When a pair made of a La atom occupying a Hf lattice site and an O vacancy in monoclinic HfO2 (space group P21/c) (charge +2, spin 1/2, on the O site with 3 Hf at a mean 2.08 Å, about C1 symmetry, nucleus: Hf with 6 O at 1.98 to 2.13 Å, 2.13 Å from the atom with the most spin) is calculated with PBEsol on HSE06 geometries, the net spin on the atom (in its Voronoi cell) is -0.015 electrons. We ran r2SCAN on HSE06 geometries on a pair made of a Ge vacancy and a Si vacancy in zincblende Si0.5Ge0.5 (an ordered alloy, charge -2, spin 1, about Cs symmetry, nucleus: Ge with 3 Si at 2.41 to 2.44 Å, 3.41 Å from the atom with the most spin) and found that its net spin on the atom (in its Voronoi cell) is 0.236 electrons. When interstitial Ti in 4H-SiC (space group P63mc) (4H polytype, charge +2, spin 1, about C3v symmetry, nucleus: Ti with 6 C at 2.09 to 2.34 Å and 6 Si at 2.22 to 2.53 Å, part of the defect and with the most spin) is calculated with hybrid DFT (HSE06), the net spin on the atom (in its Voronoi cell) is 1.151 electrons, the net s spin on the atom (in its PAW sphere) is 0.010 electrons, the net p spin on the atom (in its PAW sphere) is 0.015 electrons and the net d spin on the atom (in its PAW sphere) is 1.144 electrons. We ran hybrid DFT (HSE06) on Pd on a lattice site in diamond cubic Si (charge -1, spin 1/2, about C1 symmetry, nucleus: Si with 3 Si at 2.34 to 2.38 Å and 1 Pd at 2.36 Å, 2.36 Å from the atom with the most spin) (remark: not the lowest state that a search found; the ground state is unsure) and found that its net spin on the atom (in its Voronoi cell) is 0.160 electrons, its net s spin on the atom (in its PAW sphere) is 0.015 electrons, its net p spin on the atom (in its PAW sphere) is 0.053 electrons and its net d spin on the atom (in its PAW sphere) is 0.002 electrons. We ran hybrid DFT (HSE06) on C on Si's site next to Mg on Si's site in alpha-quartz SiO2 (space group P3221) (charge -1, spin 1/2, about C1 symmetry, nucleus: Si with 4 O at 1.56 to 1.65 Å, 4.66 Å from the atom with the most spin) and found that its net spin on the atom (in its Voronoi cell) is 0.001 electrons. When Al on Si's site next to interstitial H in Si2N2O (space group Cmc21) (charge -1, spin 1/2, about C1 symmetry, nucleus: Si with 1 O at 1.64 Å and 3 N at 1.68 to 1.74 Å, 3.1 Å from the atom with the most spin) is calculated with PBEsol on HSE06 geometries (remark: this charge is never the stable one), the net spin on the atom (in its Voronoi cell) is 0.002 electrons. We ran DD-PBE0 on HSE06 geometries on a Cr atom occupying a Si lattice site in beta-Si3N4 (charge 0, spin 1, about Cs symmetry, nucleus: Si with 4 N at 1.73 to 1.74 Å, 2.98 Å from the atom with the most spin) and found that its net spin on the atom (in its Voronoi cell) is 0.005 electrons. When antisite N on the Al sublattice in w-AlN (charge -3, spin 1/2, about C1 symmetry, nucleus: Al with 4 N at 1.81 to 1.90 Å, 2.89 Å from the atom with the most spin) is calculated with PBEsol on HSE06 geometries, the net spin on the atom (in its Voronoi cell) is 0.021 electrons. We ran DD-PBE0 on HSE06 geometries on a pair made of the H interstitial and the H interstitial in HfSiO4 (space group I41/amd) (charge -1, spin 1/2, about C2 symmetry, nucleus: Si with 4 O at 1.63 to 1.64 Å, 2.22 Å from the atom with the most spin, mean of 2 alike) (remark: this charge is never the stable one) and found that its net spin on the atom (in its Voronoi cell) is 0.005 electrons. We ran DD-PBE0 on HSE06 geometries on interstitial Ni in wurtzite GaN (space group P63mc) (charge +2, spin 1, about C3v symmetry, nucleus: Ga with 4 N at 1.91 to 2.01 Å and 1 Ni at 2.63 Å, 2.63 Å from the atom with the most spin, mean of 3 alike) and found that its net spin on the atom (in its Voronoi cell) is -0.002 electrons.